Calculated properties

Task: estimate the DFT (PBE) result for monoclinic In3AlN4 (indium aluminum nitride) (Pm).
Answer: volume 14.6 Å3/atom

Task: estimate the DFT (PBE) result for monoclinic NaKH2Se2 (Pm).
Answer: volume 24.3 Å3/atom